Simulation summary

rev-vdW-DF2 predicts that Hf(NH2)I2(ads) on HfN(100) with Hf/N termination has a minimum bond length from adsorbed-species hafnium to surface nitrogen of 2.08 Å, a shortest adsorbate-surface Hf-Hf bond length of 3.08 Å, a minimum bond length from adsorbed-species iodine to surface hafnium of 3.00 Å, a minimum bond length from adsorbed-species nitrogen to surface hafnium of 2.29 Å, a d_max(Hf-I) within the adsorbate of 3.00 Å and an adsorbate Hf–N bond length of 2.17 Å.